Simulation summary

Compound & Case & Theory & Remark & Result \\
\hline
tetragonal MoSi$_{2}$(110) ∥ 3C-SiC(111) (Si-terminated) coincidence interface with Cu on an Mo site & one solute atom per 0.71 nm², with SiC strained -2% and -2.3% to fit a 4:9 surface-cell match at 0.1° rotation & r²SCAN & this method missed its lab check; an idealized interface, with no sites tried inside the SiC & Rice-Wang change in work of separation per solute atom, solute on the MoSi$_{2}$ fracture surface (negative if embrittling) -0.88 eV; change in Griffith work of interfacial separation due to the solute, per unit area, solute on the MoSi$_{2}$ free surface after cleavage -0.20 J/m^2 \\
Zr solute at the Σ11 (113)/[1-10] symmetrical tilt grain boundary of bcc Mo & 0.99 nm² per solute atom & RPBE & only its sign in r2SCAN was checked against measurements & Δ(2γ_int) per solute atom in the Rice-Wang model, solute at its most stable site on either fracture surface (negative = embrittling) 0.55 eV \\